gaseous SbCl2(NHtBu)⁻, doublet, anion of: (tert-butylamido)dichloroantimony by ωB97X-D3(BJ) -> Sb partial atomic charge (Hirshfeld) 0.21 e, minimum Hirshfeld charge on a single Cl atom -0.49 e, highest Hirshfeld charge on any Cl atom -0.41 e, Hirshfeld charge on the tert-butylamido ligand -0.31 e, spin population (Hirshfeld) of the antimony atom 0.78, unpaired spin population on each chlorine from Hirshfeld analysis 0.04